DFT results

NaReF6 in Fm-3m, (001) surface, 12.6 Å film by r²SCAN → surface energy σ 0.08 J/m^2